Na2Sr3P4 (P21/c)
functional: r²SCAN+rVV10
modulus of rigidity: 28 GPa
elastic modulus (E): 69 GPa